DFT results

hydroxylated α-cristobalite SiO₂(101) with 4.9 single silanols per nm², reaction O-Zr(C5H5)(NMe2)2* + O3 → O-Zr(C5H5)(NMe2)(NMeCH2-OOOH)* (oxidant's insertion; following O-H* + ZrCp(NMe2)3 → O-Zr(C5H5)(NMe2)2* + HNMe2; the grafted Zr is bonded to one O of the surface), 1.63 nm² surface cell by RPBE//r²SCAN+rVV10 (remark: not checked against measurements; a higher saddle may lie on the way; a lower path may exist; one determinant describes ozone poorly) -> transition-state energy relative to the separated reactants -0.18 eV, ΔE‡_rev 1.42 eV
As₂Se₃ (amorphous), reaction Se-Se + H2O → Se-OH + H-Se of one molecule with one Se-Se bond, one selected 2.36 Å bond with a low TS, the attacked Se bonded to 1 Se and 1 As, the leaving Se bonded to 1 Se and 1 As at 99° to the bond by r²SCAN+rVV10 (remark: barely checked against measurements; a learned potential made the glass; probably about 0.2 eV too low, to judge by coupled cluster on molecules; a higher saddle may lie on the way) -> barrier height ΔE‡ relative to the infinitely separated molecule and glass 1.20 eV, ETS − E(lowest state of the molecule beside the bond) 1.42 eV
(0001) surface of β-Si₃N₄ terminated by NH₂ (6.0 nm⁻²) and NH (6.0 nm⁻²), etch step (*N)2(*NH)Si(OCH3) + HCl(g) → (*N)2(*NH)SiCl + CH3OH(g) (HCl replacing OCH3), 1.50 nm² surface cell by HSE06-D3(BJ)//r²SCAN+rVV10 (remark: r2SCAN+rVV10 missed its lab check on barriers; a higher saddle may lie on the way; the saddle may be that of another motion) -> transition-state energy relative to the separated reactants 1.30 eV, reverse barrier height measured from the adsorbed product state 1.67 eV
organosilicate glass (SiCOH) with CH2 as a quarter of its bridges (modelled as Si32C16O48H32), reaction Si-O + CH3OH → Si-OCH3 + H-O of one molecule with one Si-O bond, at one 1.63 Å bond picked for a low transition state, with the attacked Si bonded to 4 O, and the leaving O to 2 Si at an angle of 134° to the bond by PBE0-D3(BJ) on r²SCAN+rVV10 geometries (remark: barely checked against measurements; the glass is a bond-switching model; probably about 0.2 eV too low, to judge by coupled cluster on molecules) -> barrier height ΔE‡ relative to the infinitely separated molecule and glass 0.85 eV, ETS − E(lowest state of the molecule beside the bond) 1.34 eV